{"compound": "Zr3Ti3Mo4Te3Se7S10", "space_group": "P3", "method": "r2SCAN+rVV10", "formation energy [eV/atom]": -1.20}
{"compound": "wurtzite-derived Zn2SbN3", "space_group": "Cmc21", "method": "HSEsol", "net magnetization [μ_B/atom]": 0.00}
{"compound": "ScZrN2", "space_group": "R-3m", "method": "r²SCAN", "net magnetization [μ_B/atom]": 0.00}
{"compound": "Ag2In2Te3S", "space_group": "C2", "system": "(001) surface", "method": "r2SCAN+rVV10", "surface energy [J/m^2]": 0.43}
{"compound": "MnAl2B", "space_group": "Cmcm, orthorhombic", "method": "r²SCAN", "maximum local magnetic moment [μ_B]": 1.10, "magnetization [T]": 0.00, "unsigned degree of spin polarisation at E_F [%]": 0.00, "lowest energy among non-FM spin configurations, referenced to FM [meV per magnetic atom]": -50}
{"compound": "hexagonal perovskite Ba5Ta4O15", "method": "r²SCAN", "G [GPa]": 68, "Young's modulus [GPa]": 172}
{"compound": "CeThO4", "space_group": "R-3m, rhombohedral", "method": "r²SCAN", "B_0 [GPa]": 194}
{"compound": "Nb3AsS3", "space_group": "P6_3/m, hexagonal", "system": "He(i) defect", "method": "r²SCAN", "binding energy of a single interstitial He atom [eV]": -0.02, "ΔV on adding one He atom [Å^3]": 0.3, "change in total cell magnetisation on addition of one helium atom [μ_B]": 0.00}
{"compound": "chalcopyrite zinc silicon diphosphide", "system": "(1 1 0) facet", "method": "r²SCAN", "surface energy [J/m^2]": 0.97}
{"compound": "Ti5V4C6", "space_group": "C2/m, monoclinic", "method": "r²SCAN", "mean atomic volume [Å³/atom]": 11.1}
{"compound": "Sr2Bi2O5", "space_group": "P-3, trigonal", "method": "HSE06", "theoretical smallest direct band-gap energy E_g,dir [eV]": 3.38}
{"compound": "MgWO4·H2O", "space_group": "C2/c, monoclinic", "method": "r²SCAN", "formation energy [eV/atom]": -2.08}
{"compound": "InNbMoO7", "space_group": "P2_1/m, monoclinic", "system": "(0 0 1) facet", "method": "r2SCAN+rVV10", "semilocal IP [eV]": 9.08, "electron affinity χ from a semilocal functional [eV]": 7.34}
{"compound": "pentavanadium octasulfide", "space_group": "C2/m, monoclinic", "system": "(1 0 0) facet", "method": "r²SCAN", "surface energy [J/m^2]": 0.44}
{"compound": "ordered In1.5Al0.5S3", "space_group": "I4_1/amd, tetragonal", "method": "r2SCAN+rVV10", "mean atomic volume [Å³/atom]": 22.5}
{"compound": "Sc11Ni8Bi11", "space_group": "C2, monoclinic", "method": "r2SCAN+rVV10", "formation energy [eV/atom]": -0.72}
{"compound": "ZnNi3O7", "space_group": "R-3, rhombohedral", "method": "r2SCAN+U", "B_0 [GPa]": 123}
{"compound": "Ca3MgTe4", "space_group": "I4/mmm, tetragonal", "method": "r2SCAN+rVV10", "theoretical band gap [eV]": 1.48}
{"compound": "Ca3Hf5C5O3", "space_group": "P4/mmm, tetragonal", "method": "PBEsol", "formation energy [eV/atom]": -1.69}
{"compound": "copper(II) metavanadate", "space_group": "I-42d, tetragonal", "system": "(1 1 0) facet", "method": "r²SCAN", "surface energy [J/m^2]": 0.42}
{"compound": "K2ZnZrSe4", "space_group": "Fddd, orthorhombic", "method": "r2SCAN+rVV10", "formation energy [eV/atom]": -1.32}
{"compound": "Ni2PtCu2Al5", "space_group": "P4/mmm, tetragonal", "system": "(1 1 0) facet, slab: large", "method": "RPBE", "energy of hydrogen adsorption with the revised Perdew–Burke–Ernzerhof (RPBE) functional [eV]": -0.23, "CH3 adsorption energy (RPBE) [eV]": 0.91, "difference in adsorption energy (H minus CH3) calculated with the RPBE functional [eV]": -1.14}
{"compound": "Zn2In2Te5", "space_group": "C2", "system": "interstitial H", "method": "the study of a defect (r2SCAN+rVV10, against HSE06's band edges)", "defect formation energy E_f (E_F at midgap, most favorable chemical potentials) [eV]": 1.67}
{"compound": "silicon(IV) selenide", "space_group": "I-42d, tetragonal", "system": "As(Se) defect", "method": "the study of a defect in HSE06 (with r2SCAN+rVV10's lattice and size correction)", "HSE06 donor charge transition level below the conduction band minimum [eV]": 3.01, "HSE06 defect acceptor level above the VBM [eV]": 1.67, "deepest defect transition level measured from the nearer of the VBM and CBM (HSE06) [eV]": 1.67}
{"compound": "CsRh4GeSiAs", "space_group": "Pmmm, orthorhombic", "method": "PBEsol", "G [GPa]": 35, "Young's modulus [GPa]": 89}
{"compound": "SrSiP2", "space_group": "I-42d, tetragonal", "method": "HSEsol", "net magnetization [μ_B/atom]": 0.00}
{"compound": "Ni6Au11Ge7", "space_group": "P2_1, monoclinic", "system": "(0 0 1) facet, nonmagnetic calculation", "method": "r²SCAN", "surface energy [J/m^2]": 0.73}
{"compound": "KSrPaZrO6", "space_group": "P2_1, monoclinic", "method": "r²SCAN", "G [GPa]": 67, "Young's modulus [GPa]": 171}
{"compound": "dodecacalcium hepta-aluminate", "space_group": "I-4, tetragonal", "system": "(3 1 0) facet", "method": "r²SCAN", "remark": "perhaps lowered by a distortion", "surface energy [J/m^2]": 1.17}
{"compound": "Ti3BeGe4Sb2", "space_group": "P4/nmm, tetragonal", "system": "(0 0 1) facet, slab: large", "method": "r²SCAN", "*OH adsorption energy ΔE from r2SCAN [eV]": 0.01}
{"compound": "ordered NaSn0.5Ge0.5P", "space_group": "Pm, monoclinic", "method": "r2SCAN+rVV10", "density ρ [g cm⁻³]": 3.54, "cohesive energy [eV/atom]": 3.17}
{"compound": "zircon-type scandium orthoarsenate", "system": "(3 1 0) facet", "method": "r²SCAN", "surface energy [J/m^2]": 0.86}